DFT results

With transition-state theory on rev-vdW-DF2//r2SCAN+rVV10 (no better than guessing on published processes), we obtain for the initial uptake of MoCl5 after the inhibitor trimethoxy(propyl)silane (100 Pa; a full layer wherever it stays) on TiN(111) with a monolayer of O occupying the next N sites and an H:O ratio of 1:3 in that layer, versus amorphous SiO$_2$ with 4.1 OH per nm² (p$_{precursor}$ = 10 Pa) (remark: this method missed its lab check on sticking probabilities; first steps on ideal surfaces, not a film's selectivity; one patch of a glass that a learned potential made; the slab has a lower form; this approach missed its lab check on selectivity; uptake on SiO2 may be too low; uptake on oxidised TiN is rough) a log10 of the uptake rate on oxidised TiN over that on SiO$_2$ at 250 °C of 2.0, a log10 of the uptake rate on oxidised TiN over that on SiO$_2$ at 400 °C of 2.5 and a log10 of the uptake rate on oxidised TiN over that on SiO$_2$ at 550 °C of 2.8.